We ran r2SCAN+rVV10 on the band of the O-H stretch of OH bonded to Hf and Si (one mode per cell) at the reacting site after the step O-H* + Hf(NEtMe)4 → O-Hf(NEtMe)3* + HNEtMe on α-cristobalite SiO2(101) with a single-silanol density of 4.9 nm⁻² (cell area 1.6 nm²) (remark: the product may have lower forms) and found that its average interatomic distance in the bonds that stretch is 0.966 Å and its Cartesian force constant of the bonded pair projected onto the bond axis is 47.7 eV/Å².
We ran r2SCAN+rVV10 on the band of the antisymmetric C-H stretch of CH2 bonded to two C (mixed with the antisymmetric C-H stretch of CH2 bonded to C and Si; one mode per cell) at the reacting site after the step Si-H* + Si(nPr)(OMe)3 → Si-Si(nPr)(OMe)2* + MeOH on Si(100)-(2×1), with one H on each dimer atom (1.2 nm² cell) (remark: the product may have lower forms) and found that its average interatomic distance in the bonds that stretch is 1.096 Å, its Cartesian force constant of the bonded pair projected onto the bond axis is 28.8 eV/Å² and its contrib. of named motion to band is 55 %.